DFT results

r2SCAN on r2SCAN+rVV10 geometries predicts that reacted SF6 (split into F3S (with no bond to the surface) and 3 × F (on Cu)) on bare (100)-oriented copper surface (coverage 0.99 per nm²) (remark: other products may be lower) has a work function with the adsorbate present of 4.62 eV.